Calculated properties

HSE06 gives an O-site vacancy near the SiO₂ (nitrided)/SiC (4H, polar faces) interface (5.6 Å into the amorphous SiO2 from interface 1, the Si face, (0001), of 4H-SiC against nitrided SiO2, total charge 0, reaction: Si-Si + HF → Si-F + H-Si) (remark: one path at one site in one model; an end point may not be fully relaxed; may include a change elsewhere in the stack; not checked against measurements) a ΔE_rxn of -2.56 eV.
r²SCAN predicts that a threefold-coordinated Ge with two Si and one Ge neighbours and an unpaired dangling bond, near SiO₂ on relaxed Si₀.₇₅Ge₀.₂₅(001) (0.9 Å into the Si0.75Ge0.25 from interface 1, total charge 0, reaction: Ge• + HCl → Ge-Cl + H) (remark: one path at one site in one model; the released atom ends up bonded, not free; an end point may not be fully relaxed; the path dips below its start; the path dips below its end; the products have a lower arrangement; not checked against measurements) has a ΔE_rxn of -0.27 eV.
RPBE gives a threefold-coordinated Ge with two Si and one Ge neighbours and an unpaired dangling bond, near SiO₂ on relaxed Si₀.₅Ge₀.₅(001) (0.9 Å into the Si0.5Ge0.5 from interface 1, total charge 0, reaction: Ge-H + H′2 → Ge-H′ + HH′) (remark: one path at one site in one model; the same calculation in HSE06 missed its lab check) a ΔE_rxn of 0.00 eV.